Computed values

When AlB2-type YB₂ (temperature: 600 K) is calculated with r²SCAN (remark: metallic, and in good metals electrons carry most of the heat; by r2SCAN, their part is 50 W/(m K) at 300 K; the lattice part leaves out scattering by electrons, so may be too high), the lattice thermal conductivity κL is 19 W m-1 K-1, the isotopically pure lattice thermal conductivity is 19 W m-1 K-1, the lattice thermal conductivity including grain-boundary scattering (100 nm grains) is 12 W m-1 K-1, the phonon thermal diffusivity is 5.9 mm²/s, the isochoric heat capacity Cv is 3.12 MJ/(m³ K) and the anharmonic phonon linewidth as a percentage of phonon frequency (weighted by heat capacity) is 1.8.
We ran HSE06 on Na2ZnSi3O8 (space group P21) and found that its high-frequency dielectric constant is 2.42, its index of refraction is 1.55, its double refraction is 0.023, its reflectance in the transparent region below the gap is 0.047 and its electronic contribution to the polarizability is 13.5 Å³ per formula unit.
We ran r²SCAN on Sn₃W(PO₄)₆ (space group R3) (remark: without LO-TO splitting) and found that its highest optical phonon frequency at Γ is 1280 cm^-1.
We ran r²SCAN on Föppl-structure Li₂O₂ and found that its phonon contribution to the Helmholtz free energy (T = 50 K) is 75 meV per atom, its phonon contribution to the Helmholtz free energy (T = 100 K) is 75 meV per atom, its phonon contribution to the Helmholtz free energy (T = 200 K) is 69 meV per atom, its phonon contribution to the Helmholtz free energy (T = 298 K) is 58 meV per atom, its phonon contribution to the Helmholtz free energy (T = 600 K) is -13 meV per atom and its phonon contribution to the Helmholtz free energy (T = 1000 K) is -161 meV per atom.
When electrons in CdSnAsP (space group Cc) is calculated with HSE06+SOC, the peak relaxation-time-normalized power factor at 900 K with S at least 100 μV K⁻¹ in absolute value is 4.6 ×10¹⁰ W/(m K² s).
When ZnBeS2 (space group Cm) (at 600 K) is calculated with r²SCAN, the median phonon MFP for thermal transport is 81 nm, the median group velocity vg of the heat carriers is 3.4 km/s and the median phonon scattering time for heat-carrying modes is 21 ps.
When Sr₄Cu₂WMoO₁₂ (space group P4/m) (temperature: 300 K) is calculated with r²SCAN, the 50% quantile of the κL-weighted phonon frequency distribution is 61 cm^-1 and the 90% quantile of the κL-weighted phonon frequency distribution is 313 cm^-1.
We ran r2SCAN and r2SCAN+rVV10 on SrCaMgAs₂ (space group Cmc2₁) and found that its εs is 15.2.